Calculated properties

At the LAK on r²SCAN geometries level, an O atom (bonded to 1 In and 2 Ga; 3.61 Å from the defect) at an O vacancy holding one H (charge -1; as H on metal; the missing O was bonded to 3 Ga; nearest metals Ga at 1.9 Å, Ga at 2.4 Å, Ga at 2.5 Å, Ga at 2.7 Å and Zn at 3.4 Å) in amorphous InGaZnO4 generated with a cooling rate of 3 K/ps (remark: such values missed their lab check; a learned potential made the glass; it may ionize in a larger cell; metals trap two of the electrons, and in HSE06 such forms are almost never as stable as charge +1) shows a nuclear quadrupole coupling constant C_Q of ¹⁷O of 5.75 MHz. According to PBEsol on r²SCAN+rVV10 geometries, a freestanding polar orthorhombic (Pmn2_1) HfO2 (110) slab with 5 cation layers (Miller indices referred to a 3.4 × 5.1 × 3.8 Å cell, 4 H2O adsorbed per 47 Å² surface cell on each side) (remark: not checked against measurements; sensitive to the arrangement of H) has an absolute value of the vacuum-level discontinuity across the film of 0.01 eV. At the r²SCAN on HSE06 geometries level, a complex of Al at a substitutional site and Pt at a substitutional site (AlSi–PtSi) in Si (charge 0, spin 1/2, about C1 symmetry, nucleus: Si with 4 Si at 2.35 to 2.36 Å, 3.78 Å from the atom with the most spin) shows a spin-up minus spin-down electron count in the atom's Voronoi cell of 0.026 electrons. According to PBE0-D3(BJ)//ωB97X-D3(BJ), the gas-phase electron-impact dissociative ionization CF3NO + e⁻ → NO⁺ + CF3 + 2e⁻ (parent molecule: trifluoronitrosomethane) has an E_th (thermochemical, 0 K) of 11.14 eV. According to PBEsol with a finer k-mesh on r²SCAN+rVV10 geometries, a short-circuited Ir(111)/Hf0.5Zr0.5O2(111)/Ir(111) capacitor with the film in the ferroelectric Pca2_1 phase (6 cation layers thick, ordered alloy, fcc Ir strained to match the film, abrupt interfaces, single domain, polarization relative to cubic fluorite) (remark: the same calculation in HSE06 missed its lab check) has an n-type Schottky barrier with polarisation pointing away from the interface of 1.84 eV, an n-type Schottky barrier with polarisation pointing towards the interface of 1.97 eV, a depth of the valence-band maximum below the electrode Fermi level (P away from the interface) of 2.16 eV and a p-type SBH (polarization into the interface) of 2.03 eV. At the r²SCAN+rVV10 level, Ta_3/1T-HfS2 (monolayer) (lowest-energy 2D structure, lying flat) shows a shortest Ta-Ta internuclear distance in the cluster of 2.59 Å, a shortest distance to a surface S atom of 2.42 Å, a q_B(cluster) of 2.26 e, a Σm_Hirshfeld over the cluster atoms (spin only) of 0.7 Bohr magnetons and a cluster–support adhesion energy, E_adh (gas-phase cluster fixed in the adsorbed geometry as reference, positive for binding) of 7.40 eV. At the detailed balance with unit sticking on rev-vdW-DF2 level, the CF2O adsorbate on Rh(111) (remark: this method missed its lab check on binding energies) shows a desorption rate constant at 200 °C, log10(k/s⁻¹) of 11.4, a desorption rate constant at 300 °C, log10(k/s⁻¹) of 12.4 and a desorption rate constant at 400 °C, log10(k/s⁻¹) of 13.0. At the PBEsol+SOC + Landauer transport level, the fcc Cu(111) / C40 TaSi2(0001) junction (listed from the bottom up, matched at 13:4 surface cells, strained by up to 2.4%, each crystal's close-packed rows turned from the last one's by 14°) (remark: the same calculation in r2SCAN missed its lab check on sharp joins of pure metals; an idealized interface) shows an area-normalized resistance of 3.11 fΩ m², a mean probability of electron backscattering into the lower Cu for incidence from that side of 81.7 %, a mean interface reflection probability for electrons from the upper TaSi2 of 44.7 % and an area-normalized Landauer conductance of 0.2033 ×10¹⁵ S/m². According to PBE0-D3(BJ)/SMD//B3LYP-D4, aqueous Si-O scission with OH⁻ as the etching species (SiF3-OSiH3 cluster for SiO2) (with 3 extra explicit water molecules and 1 M etchant, via an associative route) (remark: this method missed its lab check) has a Gibbs free energy of association of the separated reactants into the reactant complex at 25 °C of 35.6 kJ mol⁻¹, a Gibbs free energy of the first intermediate (adduct) relative to the separated reactants at 25 °C of -67.8 kJ mol⁻¹, a Gibbs energy at 25 °C of the second transition state, where the silicon–oxygen bond forms, referenced to infinitely separated reactants of -39.0 kJ mol⁻¹, a Gibbs free energy change from the separated reactants to the second intermediate, an adduct, at 25 °C of -37.8 kJ mol⁻¹, a Gibbs free energy of TS3 (2 H transfers) relative to the separated reactants at 25 °C of -3.6 kJ mol⁻¹ and a G(INT3, adduct) − G(separated reactants) at 25 °C of -18.0 kJ mol⁻¹. At the binary-encounter-Bethe (BEB) theory on Hartree-Fock orbitals with an ωB97M-V threshold level, gaseous IrH(CO)2 (name: dicarbonylhydridoiridium) (remark: not checked against measurements; Hartree-Fock's electronic state may differ from DFT's) shows an electron-impact ionisation rate coefficient for Maxwellian electrons at kT = 2 eV of 4.6e-16 m³/s, an electron-impact ionisation rate coefficient for Maxwellian electrons at kT = 3 eV of 3.1e-15 m³/s, an electron-impact ionisation rate coefficient for Maxwellian electrons at kT = 5 eV of 1.7e-14 m³/s and an electron-impact ionisation rate coefficient for Maxwellian electrons at kT = 10 eV of 8.2e-14 m³/s. According to RPBE//rev-vdW-DF2, the reaction Ti(N(CH3)2)4(g) + 1/2 [Al(N(CH3)2)3]2(g) + 1/2 H2(g) → TiAl(s) + 4 HN(CH3)2(g) + 3 CH3NCH2(g) (remark: this method missed its lab check, putting depositions too far uphill) has a reaction energy (electronic) of 4.16 eV, a Gibbs reaction energy at 200 °C, all gases at 1 bar each of 0.12 eV, a Gibbs reaction energy at 300 °C, all gases at 1 bar each of -0.68 eV and a Gibbs reaction energy at 400 °C, all gases at 1 bar each of -1.47 eV. At the DD-r²SCAN level, a complex of the H interstitial and the H interstitial (H_i–H_i) in quartz (SiO2) in P3221 (net spin moment: 1 μB for charge -1, 0 μB for charge -2) (remark: one charge is never the lowest (negative U); the pair isn't bound at some charges; such values missed their lab check) shows a Franck–Condon shift d_FC in charge state -1, from the geometry of charge state -2 of 2.79 eV and a Franck–Condon shift d_FC in charge state -2, from the geometry of charge state -1 of 2.67 eV. At the BEEF-vdW + harmonic transition-state theory on rescaled rev-vdW-DF2 geometries and vibrations level, outward diffusive transport of boron at the stepped (321)-oriented Mo surface (B areal density 1.8 nm⁻², from the energetically preferred site 2.15–4.3 Å below the surface to that in the top 2.15 Å) (remark: not checked against measurements) shows a log₁₀(k/s⁻¹) at 200 °C of 0.0, a log₁₀(k/s⁻¹) at 300 °C of 2.3 and a log₁₀(k/s⁻¹) at 400 °C of 3.9. At the a collision-limit estimate on ωB97M(2)//PBE0-D3(BJ) level, the gas-phase reaction Ge(NHtBu)4 → Ge(NHtBu)3 + NHtBu (remark: not checked against measurements) shows a log10 of the upper limit to the high-pressure-limit rate constant (s⁻¹) at 200 °C of -15.1, a log10 of the upper limit to the high-pressure-limit rate constant (s⁻¹) at 300 °C of -8.8 and a log10 of the upper limit to the high-pressure-limit rate constant (s⁻¹) at 400 °C of -4.4. At the DFT-r2SCAN level, the N interstitial (N_i) in hafnon (HfSiO4) (lowest-energy state along the hop path) (remark: a rival form or path lies close; not checked against measurements) shows a min eig(P_ij), elastic dipole tensor, q = -3, E_F − E_VBM = 0 (positive for expansion) of 4.7 eV, a P_2 (principal elastic dipole components ordered P_1 ≤ P_2 ≤ P_3, positive = expansive), q = -3, E_F = E_VBM of 7.0 eV and a largest principal elastic dipole component, q = -3, Fermi level referenced to and set at the VBM (positive sign for lattice dilation) of 19.9 eV. At the PBEsol on rescaled r²SCAN geometries level, an added hydrogen atom in amorphous WSi2 (in one cell, at the highest saddle of the easiest endless path, with nearby atoms Si 1.74, W 1.81, W 2.24 Å away, without zero-point energy) (remark: not checked against measurements; for H in metallic glasses such barriers are mostly above the measured ones; a learned potential made the glass) shows a per-atom permeation barrier relative to gaseous H2 of 0.87 eV and a diffusion barrier of 1.01 eV. At the ωB97M-V//r²SCAN+rVV10 level, the reaction Ge-H* + PH3 → Ge-PH2* + H2 on H/Ge(100)-(2×1) at one H per dimer atom (supercell area of 1.28 nm²) (remark: not checked against measurements) shows an energy change of reaction from isolated reactants to adsorbed products of -0.29 eV, an E(separated products) − E(separated reactants) of -0.25 eV and a desorption energy of the gaseous by-product of 0.04 eV. According to optB88-vdW//rev-vdW-DF2, WCl5 adsorbed on W(110) (remark: the same calculation in rev-vdW-DF2 missed its lab check; some starts fell apart, so it may be short-lived) has an adsorption energy E_ads (negative = bound) of -5.54 eV and an E_form (ref. W(s), HCl(g), H2(g)) of -6.61 eV. At the HISS level, interstitial H in amorphous In-Ga-Zn oxide (In:Ga:Zn = 5:1:3) (mean over sites) (remark: a learned potential made the glass; not checked against measurements; leaves out levels buried in the valence band, so may be too shallow; some of its traps are shallow in r2SCAN, and may ionise in a larger cell) shows a filled Kohn-Sham defect level relative to the conduction band minimum (charge -1, as a hydroxyl beside two trapped electrons) of -0.95 eV. According to rev-vdW-DF2, the reaction Al(CH3)2Br* → Al(CH3)2* + Br* on Al-terminated Al3Ti(110) (remark: this method puts whole depositions too far uphill; an adsorbate has partly split) has a ΔE of reaction with adsorbates at infinite separation of -0.05 eV. At the DFT-PBEsol level, wurtzite-structure Al0.67Sc0.33N with 8.33% of its cation sites occupied by Ga ((0001) film, in-plane biaxial strain +2%, a single quasi-random Al28Sc16Ga4N48 configuration) (remark: not checked against measurements) shows a piezoelectrically stiffened longitudinal sound velocity along the c axis of 7.92 km s⁻¹. According to RPBE on r²SCAN geometries, an extra Al atom in amorphous Ta50N32O18 (relaxed from the largest voids, mean over sites) (remark: not checked against measurements; a learned potential made the glass; the glass settled further at some sites) has a heat of solution relative to bulk Al of 0.32 eV. According to TASK, an O vacancy near the interface of SiO2 on 4H-SiC(11-20) (2.0 Å into the amorphous SiO2 from interface 1, at a site bonded to 2 Si) (remark: one site in one model; a metastable level in HSE06; the same calculation in HSE06 missed its lab check) has a defect level (+2/+1) above E_V of 4H-SiC of 0.13 eV. At the rev-vdW-DF2//r²SCAN+rVV10 level, the reaction Zr(NMe2)* + F* + Ga(NMe2)3(g) → Zr(NMe2)2* + GaF(NMe2)2(g) at the added Zr atom (originally bonded to 6 F) on β-ZrF4(100) decorated with a single ZrF4 unit (cell area 1.54 nm²) (remark: not checked against measurements; a state may be metastable) shows an energy change on ligand uptake of 0.29 eV. According to rev-vdW-DF2//r²SCAN+rVV10, the reaction [C4H9N]H* + Hf(NMe2)4 → [C4H9N]Hf(NMe2)3* + HNMe2 (Hf(NMe2)4 = tetrakis(dimethylamido)hafnium) at a full inhibitor layer of butylamine (bound by BuNH2 → C4H10N* + ½ H2; 2.5 per nm²) on bare Ru(0001) (1.57 nm² cell) (remark: not checked against measurements) has an energy change of reaction from isolated reactants to adsorbed products of -0.02 eV. At the r²SCAN+rVV10 on r²SCAN geometries level, one impact of a neutral 4 eV Xe atom on Pt(111) without adsorbates (projectile launched 45° from the normal, aimed to miss one top-layer platinum atom by 1.31 Å and another by 1.61 Å, 0 K substrate, taken when the projectile feels the strongest force) (remark: not checked against measurements; one trajectory, not a mean) shows a potential energy change ΔE_pot from the resting slab and far-off projectile of 1.17 eV. According to RPBE//rev-vdW-DF2, W(CH3)4* → W(CH3)3* + CH3* on Si-terminated tetragonal WSi2(112) (remark: this method puts whole depositions too far uphill) has a ΔE of reaction with adsorbates at infinite separation of -1.40 eV. According to HSE06 ΔSCF on r²SCAN+rVV10 geometries, an F atom (bonded to C; one of 3 alike) of gaseous trifluoromethane (CHF3) (isolated, in vacuum) has a F 1s binding energy (referenced to the vacuum level, calibrated to one measured line) of 694.57 eV and a F 1s binding energy shift relative to F bonded to H in gas-phase HF of 0.26 eV. According to DFT-r2SCAN, an In atom (bonded to 5 O; 3.33 Å from the defect) at an O vacancy holding one H (charge +1; as H on metal; the missing O was bonded to 2 Ga and 1 Zn; nearest metals Ga at 1.8 Å, Zn at 2.1 Å, Ga at 2.3 Å, Zn at 2.9 Å and In at 3.2 Å) in amorphous indium gallium zinc oxide with an atomic ratio of In:Ga:Zn = 2:1:2 (remark: not checked against measurements; a learned potential made the glass; without the cell's charged background, about 0.2 eV higher per unit of positive charge; with the core hole its sign may differ) has an initial-state In 1s core-level binding energy shift relative to the In average in the defect-free film of 0.37 eV and a defect-induced initial-state shift in the In 1s binding energy of the same atom of -0.06 eV. According to ωB97M-V//ωB97X-D3(BJ), the gas-phase ligand exchange Pt(CH3)3Cp + SiH2Cl2 → Pt(CH3)2CpCl + SiH2ClCH3 has a quantum tunnelling correction factor at 100 °C from the Eckart model for the highest transition state of 1, a quantum tunnelling correction factor at 200 °C from the Eckart model for the highest transition state of 1, a quantum tunnelling correction factor at 300 °C from the Eckart model for the highest transition state of 1 and a quantum tunnelling correction factor at 400 °C from the Eckart model for the highest transition state of 1. At the HSE06 + a hydrogenic model with r²SCAN's band mass level, O incorporated on the N sublattice (ON) in InN (remark: an unsure finite-size correction; this method missed its lab check) shows a donor level (+/0) above E_v of 0.68 eV and a donor level (+/0) below E_c of 0.00 eV. According to r²SCAN on r²SCAN+rVV10 geometries, an O atom (in ClMoO2; bonded to Mo, and to Sn of the surface) of the adsorbed product of the step MoO2Cl2 → MoO2Cl* + Cl* on clean rutile-SnO2(110) slab (0.78 nm⁻² coverage) (remark: the product may have lower forms) has an O Bader charge (ground state) of -0.95 e.